Computed values

crystal & space group & method & result \\
\hline
F6 Rb2 Th1 & P$\bar{6}$2m & DFT-r2SCAN & C11 70.5 GPa; C12 36.6 GPa; C13 23.4 GPa; C33 126 GPa; C44 15.9 GPa \\
Ca$_{3}$P$_{4}$ & Fdd2 & DFT-r2SCAN & C44 38.2 GPa; C55 31.2 GPa; C66 36.5 GPa \\